Simulation summary

| Crystal | Symmetry | Case | Method | Result |
|---|---|---|---|---|
| CaFe2Si2 | I4/mmm | - | DFT-LDA | density of states within about 0.4 eV of the Fermi level 0.880 states/eV per atom; spin polarisation near the Fermi level -46.58 %; largest spin moment on one atom 1.426 μB |
| Nb4Ru | R-3m | - | MS-PBEl | density of states within about 0.4 eV of the Fermi level 0.667 states/eV per atom |
| Ag6InAl | P4/mmm | Pt substituting for Ag (next to 8 Ag, 2 Al and 2 In), 1 in 24 | r²SCAN+SOC | density of states within about 0.4 eV of the Fermi level 0.309 states/eV per atom |
| SrGa6 | P4/mmm | - | DFT (PBEsol) | density of states within about 0.4 eV of the Fermi level 0.298 states/eV per atom |